| Formula | Symmetry | Case | Theory | Remark | Effective activation energy for Si interstitial-mediated diffusion along the a axis at 300 °C (formation + migration) [eV] |
|---|---|---|---|---|---|
| orthorhombic iridium monosilicide | Pnma | Si-rich by 0.2 at.% | PBEsol + dilute-defect thermodynamics | the same calculation in r2SCAN missed its lab check on diffusion in compounds; the perfect crystal would probably distort at 0 K; a lower path may exist; the crystal distorts easily, so it may depend on the cell; may not be converged with the cell's size | 2.72 |